Sr₉Cr₅O₁₈ (space group Cmc2₁) was studied in r2SCAN+U, where its me* (DOS) equals 10 m_0, its conduction band effective density of states Nc at 300 K equals 8.3e+20 cm⁻³, its gap to the next-higher conduction band in the same spin channel equals 0.00 eV, its separation between Ec↑ and Ec↓ equals 1.22 eV, its effective mass of a hole (m*h) equals 25 m_0 and its hole DOS effective mass equals 6.6 m_0.
NiAsP (space group P2₁3) was studied in r2SCAN, where its D(EF) equals 0.14 per eV per atom.
MgAuO₂ (space group Cmmm) was studied in r2SCAN, where its atomic volume equals 12.0 A^3/atom.
Within HSE06, C₅H₈CuO₅ (space group P2₁/c) is found to have a calculated band-gap energy of 4.26 eV.